{"formula": "tetragonal SrMg3TiN4", "sg": "I41/a", "xc": "r²SCAN shifted to the HSE06 gap", "refractive index perpendicular to the c axis at 589 nm": 2.39, "n_c(589 nm)": 2.32}